Simulation summary

Cl-covered Si(001)-2×1 with rebonded SB steps, reaction GeH2(g) + Cl* → GeH2Cl* (insertion in a surface bond) at a surface Si atom that is rebonded to a step, cell cross-section 4.73 nm² parallel to the surface | HSE06-D3(BJ)//r2SCAN+rVV10 with a ωB97M-V cluster correction (remark: not checked against measurements) | ΔE_ads before reaction (negative if bound): -1.09 eV | reaction energy with the separated reactants as the zero of energy, to the product: -1.79 eV